Simulation summary

Crystal & Case & Theory & Remark & Result \\
\hline
amorphous Si3N4 with 4.3 NH2 and 4.3 NH per nm² & F atom (bonded to Cl; accepting an H bond from N; one of 3 alike) of intact adsorbed ClF3, coverage 0.86 per nm² & r²SCAN ΔSCF on r²SCAN+rVV10 geometries & not checked against measurements; one small patch, and a learned potential made the glass; the surface is metastable, as it has a lower form; at best metastable, as a reacted form is lower & initial-state effect on the fluorine 1s binding-energy shift with respect to F bound to Cl in gas-phase ClF3, an average over 3 such atoms -2.77 eV \\
fluorinated m-HfO2(001) with 7.6 bridging F/nm² & F atom (bonded to Cl; F-Cl 1.66 Å) of intact adsorbed ClF3, coverage 0.95 per nm² & r²SCAN ΔSCF on r²SCAN+rVV10 geometries & not checked against measurements; one of several forms of this termination; the surface is metastable, as it has a lower form; at best metastable, as a reacted form is lower & initial-state part of the F 1s shift (relative to F bonded to Cl in gaseous ClF3, 1.71 Å from its heavy neighbour) 1.95 eV \\